BaSrBiZnO6 in F-43m was studied in DFT-r2SCAN (remark: the magnetic order is undecided), where its net magnetic moment equals 0.06 μB/atom.
Within HSEsol, CuSi2P3 in Cmc2_1 is found to have a static dielectric constant of 12.3.
MgTaN2 in P63/mmc (no spin) was studied in DFT-r2SCAN, where its density equals 9.41 g/cm³, its cohesive energy equals 6.08 eV/atom and its states at Fermi level equals 0.53 per eV per atom.
Within r²SCAN+rVV10, RbZnP in Cmce is found to have a net magnetic moment of 0.00 μB/atom.
NaBiFeTaO6 in R3 was studied in HSE06, on the structure from r²SCAN+U, of the electrons alone, at long wavelengths, where its refractive index equals 2.240 and its birefringence equals 0.054.
The (001) surface of calcium-ferrite-type CaGa2O4 in Pnma was studied in DFT-r2SCAN, where its surface energy equals 1.31 J/m2.
Within r²SCAN+rVV10, the HgAg2 (031) surface in Immm is found to have a surface energy of 0.99 J/m2.
AlZn6Cu6 in Fmm2 was studied in DFT-r2SCAN, where its density equals 8.02 g/cm³, its energy above competing phases equals 20 meV/atom, its cohesive energy equals 2.89 eV/atom and its states at Fermi level equals 0.16 per eV per atom.
Within r²SCAN+rVV10, Al3GaSb4 in I-42m is found to have a shear modulus of 33 GPa and a Young's modulus of 83 GPa.
Within Boltzmann equation in r²SCAN, AlGaFe4Ta2 in P4/mmm (temperature: 300) is found to have a mean lattice thermal conductivity in r2SCAN at 300 K of 24.3 W/(m K), a lattice thermal conductivity in its worst direction at 300 K by the Boltzmann equation in r2SCAN of 24.20 W/(m K), a ratio of the best direction's lattice thermal conductivity to the worst's at 300 K by the Boltzmann equation in r2SCAN of 1.01, a mean width of the phonons, as a share of their frequency, at 300 K by the Boltzmann equation in r2SCAN of 0.33 % and a share of the lattice thermal conductivity that is tunnelling between modes at 300 K by the Boltzmann equation in r2SCAN of 0.39 %.
Within r²SCAN+rVV10, the (11-1) surface of Rb3KLi2Y2(O2)F10 in C2/c (remark: perhaps lowered by a distortion) is found to have a surface energy of 0.44 J/m2.
Within DFT-r2SCAN, Tc3Ge in P63/mmc is found to have a formation energy of 0.06 eV/atom.
GaSiSe in P-3m1 was studied in r²SCAN+D4, where its bulk modulus equals 39 GPa.
Within r²SCAN+U, Co4Mg6Cu13Sb3O26 in R3 is found to have a formation energy of -1.52 eV/atom.
Within r²SCAN+rVV10, DyTlI3Br in Pc is found to have a shear modulus of 5.3 GPa and a Young's modulus of 14.4 GPa.
the OsTa3 (110) surface in P4/mmm was studied in DFT-PBEsol, where its work function equals 4.63 eV.